Computed values

Crystal  Case  Method  Remark  sum of the infrared intensities of their stretching vibrations before the step, for light polarized along the surface normal [km/mol]
Si(110) slab with H atoms on the remaining surface sites  cell's unreacted Si-H bonds (8, held in place) around the step AsH3(g) → AsH2* + H* (at two bonded surface atoms (bare Si and bare Si)), 1.3 nm² cell  PBEsol Born charges  not checked against measurements; rough, from few k-points  58